Computed values

Within r2SCAN meta-GGA, Ni2 O6 Sn1 Zr1 (space group R3) (ferromagnetic configuration) is found to have an E_f of -2.14 eV atom⁻¹.

Within r2SCAN+D4+SOC, Ag8 Al3 Ga3 (space group Pm) (Pm-ordered, unlike-pair fraction 29%) is found to have a density of states N(E) averaged over approximately EF ± 0.4 eV of 0.269 states/eV per atom.

As2 Cu1 Mg2 O8 (space group P1̄) was studied in DFT (PBEsol), where its E_f equals -1.72 eV atom⁻¹.

Within HSE06 hybrid DFT, Ca2 Cd1 In6 (space group P3̄m1) (in the Sr₂In₆Cd lattice) is found to have a density of states N(E) averaged over approximately EF ± 0.2 eV of 0.355 states/eV per atom.

Cu1 Ta3 (space group Cmmm) (at 8 GPa) was studied in r2SCAN meta-GGA, where its cell volume per atom equals 15.9 Å³ per atom.

Ni2 Pd1 Pt1 Si4 (space group P1) (P1-ordered, unlike-pair fraction 33%) was studied in HSE06 hybrid DFT, where its density of states N(E) averaged over approximately EF ± 0.4 eV equals 0.235 states/eV per atom.

Within MACE-MPA-0 (machine-learned potential), Co2 Cu2 Fe3 (space group C2/m) (remark: without LO-TO splitting) is found to have an ω_max(Γ) of 242 1/cm.

Within DFT-LDA, pyrite-type SiN₂ ((001)-plane biaxial strain: +1.2%) (remark: doubtful) is found to have a me* of 0.70 m₀.

P2 Pt1 U1 (space group P4/nmm) was studied in PET-OMat-S (machine-learned potential), where its E_f equals -0.75 eV atom⁻¹.

Within r2SCAN meta-GGA, Fe1 Ni4 Ru1 (space group Pmmm) is found to have a density of states N(E) averaged over approximately EF ± 0.2 eV of 0.932 states/eV per atom, a spin polarization near the Fermi level of -18.65 % and a highest spin magnetic moment among all atomic sites of 3.035 Bohr magnetons.

Al5 Co4 Pt1 (space group P4/mmm) ((001)-plane biaxial strain: -0.8%) was studied in DFT (PBEsol), where its density of states N(E) averaged over approximately EF ± 0.2 eV equals 0.325 states/eV per atom, its E_strain equals 1.338 meV per atom and its mean biaxial stress (tension positive) equals -2.287 GPa.

Within HISS+SOC, Na1 Nb1 Se2 (space group P6̄m2) (in the NaNbS₂ lattice) is found to have a theoretical band-gap energy of 1.00 eV.

TiSiO4 (space group I-4m2) was studied in AM05 (remark: doubtful), where its me* equals 1.07 m₀.

Within DFT (PBEsol), Sn1 V2 (space group I4/mmm) ((001)-plane biaxial strain: +3%) is found to have a theoretical band-gap energy of 0.00 eV.

VNi3Se4 (space group P-42m) was studied in r2SCAN meta-GGA, where its density of states N(E) averaged over approximately EF ± 0.2 eV equals 1.023 states/eV per atom.

Pb2CSn (space group Ama2) was studied in rev-vdW-DF2, where its density of states N(E) averaged over approximately EF ± 0.2 eV equals 0.330 states/eV per atom.